{"formula": "ordered Al0.25In0.75Te", "sg": "Pm-3m", "xc": "DFT-r2SCAN", "energy of formation [eV/atom]": -0.33}
{"formula": "CuHg2ScTe4 (copper mercury scandium telluride)", "sg": "Cm", "xc": "MACE-MPA-0 (machine-learned potential)", "energy of formation [eV/atom]": -0.40}
{"formula": "MgMnSi (magnesium manganese silicide)", "sg": "P4/nmm", "xc": "vdW-DF-cx", "remark": "not the ground state; doubtful: it includes the strain energy of another functional's geometry", "energy of formation [eV/atom]": -0.23}
{"formula": "Pb4Zn2S3Se3", "sg": "C2/m", "xc": "DFT-r2SCAN", "energy of formation [eV/atom]": -0.62}
{"formula": "BaGa2SiN4", "sg": "I-42m", "xc": "PET-MAD-S 1.6 (machine-learned potential)", "energy of formation [eV/atom]": -0.67}
{"formula": "YPd6Sb (yttrium palladium antimonide)", "sg": "P4/mmm", "xc": "r2SCAN+SOC", "energy of formation [eV/atom]": -0.61}
{"formula": "ZnIn2SnN4 (zinc indium tin nitride)", "sg": "I-4", "xc": "DFT-r2SCAN", "energy of formation [eV/atom]": -0.08}
{"formula": "Mg3Zn2S2SeTe2", "sg": "Cm", "xc": "PBEsol+D3(BJ)", "energy of formation [eV/atom]": -0.84}
{"formula": "dolomite-type BaB2SnO6", "xc": "DFT-r2SCAN", "energy of formation [eV/atom]": -2.61}
{"formula": "ordered Hf0.5Ti0.5Ru", "sg": "P4/mmm", "xc": "DFT-PBEsol", "energy of formation [eV/atom]": -0.72}
{"formula": "BaHCl2", "sg": "P2/m", "xc": "DFT-PBEsol", "energy of formation [eV/atom]": -1.99}
{"formula": "HgZnSSe", "sg": "Cm", "xc": "DFT-HSE06", "energy of formation [eV/atom]": -0.57}